First-principles data

ZnGa2Se2S2 in C2 / DFT-PBEsol / E_f: -0.68 eV atom⁻¹